DFT results

Crystal	System	Method	Remark	Result
amorphous Al2O3 film with TaN(001) top and bottom electrodes and 4.8 × 10¹⁴ cm⁻² of extra oxygen	La on Ta's site (0.8 Å outside the electrode's outer plane; nearest its centre are La at 0.0 Å, O at 2.4 Å and N at 2.5 Å) in a stack	PBEsol on r2SCAN geometries	atoms' shifts narrowly missed their lab check; one small model of the interface; the stack has a lower, rebuilt form; includes a wider rearrangement of the stack; atoms move off their sites	initial-state contribution to the defect-induced N 1s binding-energy shift of an atom 2.8 Å from the defect's center -0.22 eV; initial-state contribution to the defect-induced O 1s binding-energy shift of an atom 3.0 Å from the defect's center 0.08 eV; initial-state contribution to the defect-induced O 1s binding-energy shift of an atom 3.2 Å from the defect's center -0.01 eV; defect-induced Ta 4f core-level binding energy shift (initial-state approximation, single atom at 3.3 Å from the defect centre, 3rd highest in value of 3 groups there) -0.27 eV; defect-induced Ta 4f core-level binding energy shift (initial-state approximation, single atom at 3.3 Å from the defect centre, 2nd highest in value of 3 groups there) 0.00 eV; defect-induced chemical shift of the tantalum 4f binding energy (initial state, one atom, highest value among 3 environments at 3.3 Å from the defect centre) 0.11 eV
SiO2 on polar GaN surfaces	O vacancy with added H (charge +1; 0.9 Å into the amorphous SiO2 from the interface at the Ga face (0001) of GaN; nearest its centre are H at 0.0 Å, Si at 1.6 Å and Ga at 1.9 Å) in a stack	PBEsol on HSE06 geometries	atoms' shifts narrowly missed their lab check; one small model of the interface	initial-state contribution to the defect-induced N 1s binding-energy shift of an atom 2.9 Å from the defect's center 0.53 eV; initial-state contribution to the defect-induced Ga 2p binding-energy shift of an atom 3.2 Å from the defect's center 0.85 eV; initial-state contribution to the defect-induced O 1s binding-energy shift of an atom 3.3 Å from the defect's center 0.47 eV; initial-state contribution to the defect-induced Ga 2p binding-energy shift of an atom 3.3 Å from the defect's center 0.46 eV; initial-state contribution to the defect-induced N 1s binding-energy shift of an atom 3.3 Å from the defect's center 0.46 eV; initial-state contribution to the defect-induced Ga 2p binding-energy shift of an atom 3.4 Å from the defect's center 0.69 eV